Computed values

compound & functional & relative energy E_rel (reference: P63mc structure) [meV per atom] \\
\hline
sphalerite (zinc sulfide) & PBEsol & -0.52 \\